DFT results

When TiCu2Sb in P4/mmm is calculated with LDA, the density of states within about 0.4 eV of the Fermi level is 0.501 states/eV per atom. When the neutral Ni_Si defect (site 2 of 2) in Zr2NiSi3 in Fmmm, No. 69 (24 atoms/cell) is calculated with r2SCAN, the density of states within about 0.4 eV of the Fermi level is 0.411 states/eV per atom.